Simulation summary

Experiment gives SnO2 (rutile, P42/mnm) a band gap of 3.7 eV. At the rev-vdW-DF2 level, fluorite-type stannic oxide shows a theoretical energy band gap of 0.00 eV.

At the HSE03 level, monoclinic ordered Zr0.25Ti0.75O2 (P2, No. 3) (-0.8% uniaxial deformation along [001]) shows a theoretical energy band gap of 4.16 eV.

According to DFT-LDA, W3Ge2Si4 (Cm) (+2.25% biaxial strain in the (100) plane, other dimensions held) has a theoretical energy band gap of 0.00 eV.

At the GGA-PBEsol level, SnGe (I-4m2) (-0.5% biaxial strain in the (110) plane) shows a theoretical energy band gap of 0.00 eV.

At the HSE level, CaPbZrTiO6 (Pm) shows a theoretical energy band gap of 4.29 eV.

According to PBEsol+D3, monoclinic SnGe2SiO8 (C2/m, No. 12) (-0.5% isotropic strain within the (001) plane) has a theoretical energy band gap of 1.80 eV.

According to PBE+D3(BJ), trigonal Ti2Pt2SSe7 (P3m1, No. 156) has a theoretical energy band gap of 0.00 eV.

According to PBEsol+SOC, orthorhombic TiTaAl6 (Cmmm, No. 65) has a theoretical energy band gap of 0.00 eV.

According to GGA-PBEsol, Ti3Ta3C4Si2 (P3m1) (+4.5% biaxial strain in the (10-10) plane, other dimensions held) has a theoretical energy band gap of 0.00 eV.

At the PW91 level, HfWO5 (I4mm) shows a theoretical energy band gap of 1.44 eV.

At the r2SCAN+rVV10 level, rhombohedral barium iodide (BaI2) (R-3m, No. 166) shows a theoretical energy band gap of 3.87 eV.

According to PBEsol0, tetragonal Sr2TiSnO6 (I4/m, No. 87) (same cell size and shape as Sr2ZrSnO6) has a theoretical energy band gap of 4.52 eV.

At the SCAN level, α-lithium aluminum oxide (R-3m, No. 166) (+0.5% isotropic strain within the (11-20) plane) shows a theoretical energy band gap of 7.61 eV.

According to GGA-PBE, hexagonal Ba2Zr2Se3Te3 (P-6m2, No. 187) has a theoretical energy band gap of 0.00 eV.

At the PBEsol+D3 level, orthorhombic bromine trifluoride (BrF3) (Cmc21, No. 36) (+3% uniaxial deformation along [001], cell otherwise fixed) shows a theoretical energy band gap of 2.26 eV.

Measurements on unstrained GeTe (R3m) find an optical gap of 0.8 eV (crystalline, approximate absorption edge, probably Burstein-shifted above the true gap). At the HSE06@PBE level, rhombohedral germanium monotelluride (-1.5% isotropic strain within the (11-20) plane) shows a theoretical energy band gap of 0.39 eV.

In experiments on BN (hexagonal, P63/mmc), the band gap is 5.8 eV (direct). At the GW (G₀W₀@PBE) level, w-boron nitride (P63mc, No. 186) shows a theoretical energy band gap of 6.74 eV.

According to GGA-PBE, orthorhombic ordered Ta0.4Nb0.6P (Immm, No. 71) has a theoretical energy band gap of 0.00 eV.

When Zn0.6Mg0.4O (alloy, wurtzite, P63mc) is measured, the optical gap is 4.35 eV (film, 298 K, direct-gap plot, excitonic edge, barrier layer, optical transmittance). According to PBEsol+D3, Mg2Zn3O5 (R3m) has a theoretical energy band gap of 1.47 eV.

At the HSE level, orthorhombic Ti2GeO6 (C222, No. 21) shows a theoretical energy band gap of 5.30 eV.

At the vdW-DF level, cubic CaVO3 (Pm-3m, No. 221) shows a theoretical energy band gap of 0.00 eV.

As measured, unstrained KI (B1 (NaCl-type), Fm-3m) has a band gap of 6.2 eV. According to GW (G₀W₀@LDA), B2 potassium iodide (+1.6% isotropic strain within the (110) plane) has a theoretical energy band gap of 5.16 eV.

According to GGA-PBE, Ta3Al2C3Si2 (R3m) has a theoretical energy band gap of 0.00 eV.

According to PBE+D3(BJ), WPtS4 (P-6m2) (+2% biaxial strain in the (0001) plane, other dimensions held) has a theoretical energy band gap of 0.00 eV.